First-principles data

surface reaction NH3_ads + Cl_ads → NH2_ads + HCl_ads on Si-terminated NiSi2(111) | r²SCAN+rVV10//rev-vdW-DF2 (remark: the same calculation in rev-vdW-DF2 missed its lab check; a lower minimum lies just before the saddle; the top lies below the separated reactants or products) | activation energy Ea (reference: reactants adsorbed separately) 1.21 eV